Simulation summary

We ran DFT-LDA on Rb4Se3S in P3m1 (remark: without LO-TO splitting) and found that its highest optical phonon frequency at Γ is 363 1/cm. We ran r2SCAN meta-GGA on intermetallic CrMo2Pt6Zn3 in Cmmm (remark: not the ground state) and found that its density is 15.23 g/cm^3, its average nearest-neighbor distance is 2.669 Å, its a is 3.939 Å, its b-axis lattice constant is 11.90 Å, its cell parameter along the c axis is 7.490 Å and its mean distance d_avg of the 12 nearest atoms from the Pt site is 2.748 Å. We ran SCAN on B2 CoGa and found that its density of states N(E) averaged over approximately E_F ± 0.2 eV is 0.594 states/eV per atom and its mean magnitude of the group velocity on the Fermi surface is 2.552 10⁵ m/s. When RuO2 (ruthenium oxide) in P42/mnm (strained +3.38% in shear between [100] and [001]) is calculated with r²SCAN+D3(BJ)-ATM, the density of states N(E) averaged over approximately E_F ± 0.2 eV is 0.504 states/eV per atom, the free-carrier plasma energy averaged over all directions is 3.437 eV, the (ρλ)_avg over directions is 13.73 10⁻¹⁶ Ω m², the energy difference ΔE with respect to the unstrained lattice is 4.496 meV per atom and the σ_shear is 4.132 GPa. In experiments on unstrained RuO2 (P42/mnm), the plasma energy is 5.22 eV (Drude term of Drude-Lorentz fit, bulk). When ordered ZnAl0.5Ga0.5PO in Pc is calculated with MACE-MPA-0 (machine-learned potential), the atomic volume is 15.8 Å3/atom. We ran r2SCAN meta-GGA on vacancy-ordered double perovskite cesium hexabromohafnate in Fm-3m (I4/m before relaxation) and found that its softest optical mode frequency at q = 0 (negative if unstable) is 31.61 1/cm, its one-third of the trace of the high-frequency dielectric tensor is 3.140, its isotropically averaged refractive index n(λ → ∞) is 1.772 and its double refraction (n_e − n_o) is 0.000. When titanium vanadium germanide (TiVGe) in Ima2 is calculated with GGA-PBEsol, the bulk modulus K is 161 GPa. When IrPd in P4/mmm is calculated with optB86b-vdW, the calculated band gap is 0.00 eV. We ran HSE06 hybrid DFT on Ca4P2IBr in P2/m and found that its atomic volume is 28.7 Å3/atom. When ordered Mg0.25Cd0.75S0.5Se0.5 in R3m (P = 1.5 GPa) is calculated with GGA-PBEsol (remark: without LO-TO splitting), the highest optical phonon frequency at Γ is 320 1/cm. When ordered AlZr0.5Ti0.5 in P4mm is calculated with HSE06 hybrid DFT, the softest optical mode frequency at q = 0 (negative if unstable) is 133.7 1/cm. When BaMgH2O2At2 in Cm is calculated with r²SCAN+rVV10, the hole eff. mass (directional harmonic avg.) is 0.928 m0. When Ti3Sn in Cmcm is calculated with MS-B86bl, the density of states N(E) averaged over approximately E_F ± 0.2 eV is 0.965 states/eV per atom. We ran r2SCAN meta-GGA on Mg2SnGeN4 in Pmn21 and found that its CBM effective mass is 0.20 m0. When intermetallic BaAu2Ga2 in I4/mmm (+1.5% uniaxial strain parallel to [001]) is calculated with GGA-PBEsol, the atomic volume is 22.5 Å3/atom. When K2Li2ThS4 in C2/m is calculated with DD-r²SCANH, the calculated band gap is 4.47 eV. When Rb2InAsI6 in R3 (P = 1 GPa) is calculated with HISS+SOC (remark: doubtful: the k-points may have missed a band edge, or a crossing of bands), the calculated minimum direct energy gap is 0.294 eV. When ordered ScSBr0.5I0.5 in Pmm2 is calculated with HSE06+D3(BJ), the calculated band gap is 2.54 eV. When tantalum nickel phosphide (TaNiP) in P-6m2 is calculated with rSCAN, the E_form is -0.76 eV per atom. When Ti4GeSiC2 in P-6m2 is calculated with PET-OMat-S (machine-learned potential), the bulk modulus K is 161 GPa. When intermetallic Ir2TiAl4 in R-3m is calculated with GGA-PBEsol, the bulk modulus K is 172 GPa. We ran PET-OMat-S (machine-learned potential) on intermetallic TaAgAl in P4/nmm and found that its elastic stiffness c44 is 49.86 GPa, its isotropic Poisson ratio (VRH) is 0.353, its longitudinal wave velocity of the polycrystalline aggregate is 4.057 km/s, its polycrystalline transverse sound velocity is 1.935 km/s and its elastic Debye temperature θ_D is 249.8 K. When rubidium lithium tin chloride (RbLiSnCl6) in P312 (under biaxial strain of -0.8% in the (0001) plane) is calculated with HSE06 hybrid DFT, the calculated band gap is 4.48 eV. We ran r²SCAN+rVV10 on hafnium tin platinum selenide (HfSnPt2Se8) in P2/m and found that its calculated minimum direct energy gap is 0.992 eV. When gadolinium rubidium sodium sulfide (Gd3RbNa2S6) in C2/m is calculated with r2SCAN meta-GGA, the softest optical mode frequency at q = 0 (negative if unstable) is 75.30 1/cm. When SnGe in Cm is calculated with GGA-PBEsol, the density of states N(E) averaged over approximately E_F ± 0.2 eV is 0.133 states/eV per atom. We ran r2SCAN meta-GGA on AgAlSe2 (silver aluminum diselenide) in P-4m2 (under biaxial strain of -0.75% in the (001) plane) and found that its energy difference ΔE with respect to the unstrained lattice is 0.613 meV per atom and its ⟨σ_∥⟩ (tension positive) is -0.519 GPa. When CoSi (cobalt monosilicide) in Pnma (under biaxial strain of +2.4% in the (001) plane) is calculated with MACE-MPA-0 (machine-learned potential), the energy difference ΔE with respect to the unstrained lattice is 11.96 meV per atom and the ⟨σ_∥⟩ (tension positive) is 6.711 GPa. When intermetallic YNi4Ga in Cmmm is calculated with HSE06 hybrid DFT, the density of states N(E) averaged over approximately E_F ± 0.2 eV is 0.329 states/eV per atom. We ran SOGGA11 on IrBiTe in P213 and found that its E_form is -0.43 eV per atom. We ran r2SCAN meta-GGA on Fe2CoPtNi2 in P4mm (-1.6% biaxial strain in the (110) plane) and found that its atomic volume is 11.9 Å3/atom. We ran r2SCAN meta-GGA on magnesium strontium fluoride (MgSrF2) in R-3m and found that its density of states N(E) averaged over approximately E_F ± 0.2 eV is 0.273 states/eV per atom and its mean magnitude of the group velocity on the Fermi surface is 5.518 10⁵ m/s.